DFT results

orthorhombic chromium titanium tantalum carbide CrTi₂TaC₄ (Cmmm) was studied in PBE, where its distance from Cr to its farthest first-shell neighbor equals 2.127 Å.
Within PBE, CrFeAlSb (P21) (-1% uniaxial strain along [001]) is found to have a distance from Cr to its farthest first-shell neighbor of 3.124 Å and an average transverse strain of 0.276 %.